Computed values

Compound  Space group  Case  Method  Remark  Result  expt.
MnIr2Au  Pmm2, #25  using the MnCo2Au cell parameters  GGA-PBE  -  DOS near EF (about ±0.2 eV) 0.988 states/eV per atom; mean Fermi speed 2.010 10⁵ m/s; spin polarization around the Fermi energy -0.24 %; largest local spin magnetic moment μ_spin 3.016 Bohr magnetons  -
tetragonal ZrO2  -  -1.5% (001) biaxial strain  GGA-PBE  -  static εr 54  unstrained ZrO2 (tetragonal, P42/nmc): static permittivity = 26 (ceramic, 298 K, at 100 kHz)
Ge3C  P3m1, #156  under +1.5% shear between [1-100] and [0001]  GGA-PBEsol  -  computed band gap Eg 0.0 eV  -
Zr3Pt  P6_3/mmc, #194  -  r²SCAN  -  heat of formation -0.5 eV per atom  -
CaNi2Ge2  I4/mmm, #139  -  GGA-PBE  -  DOS near EF (about ±0.2 eV) 0.634 states/eV per atom  -
ZnTe  F-43m  -  DFT-LDA  -  density 5.910 g cm⁻³; nearest-neighbor distance averaged over all atoms 2.602 Å; a 6.008 Å; mean distance between the tellurium site and the 4 closest atoms 2.602 Å  density = 5.639 g/cm³ (zincblende), a = 6.101 Å
In6N5P  P3m1, #156  +1.6% biaxial strain in (0001), no Poisson relaxation  LAK  -  DOS near EF (about ±0.4 eV) 0.051 states/eV per atom  -
Pt3Pd5Si4  P3m1, #156  -  GGA-PBEsol  -  atomic volume 15 Å³/atom  -
CaMg2Sb2  P-3m1, #164  -  GGA-PBEsol  -  lowest zone-centre optic mode frequency (negative when imaginary) 77.94 1/cm; mean high-frequency relative permittivity 10.69; orientationally averaged refractive index in the long-wavelength limit 3.270  -
ordered Ge0.5Si0.5C  P3m1, #156  -  DFT-LDA  without LO-TO splitting  highest phonon wavenumber at q = 0 (without LO–TO splitting) 809 1/cm  -
HfTi2VS8  Pmmm, #47  -1% (100) biaxial strain  SevenNet-0 (machine-learned potential)  -  atomic volume 20 Å³/atom  -
Cd3BiNAs2  P-6m2, #187  P = 6 GPa  rSCAN  -  DOS near EF (about ±0.2 eV) 0.158 states/eV per atom  -